Computed values

crystal, method, remark, "distance from the Fe atom to its nearest neighbour, Te (charge +2) [Å]", Bader charge of the Fe atom (charge +2) [e], "distance from the Fe atom to its nearest neighbour, Te (charge +1) [Å]", Bader charge of the Fe atom (charge +1) [e], "distance from the Fe atom to its nearest neighbour, Te (charge 0) [Å]", Bader charge of the Fe atom (charge 0) [e]
free-standing 2H-MoTe2 monolayer with Fe at the Mo site, HSE, "such sites, shapes and spins missed their lab check", 2.65, 0.52, 2.62, 0.49, 2.62, 0.53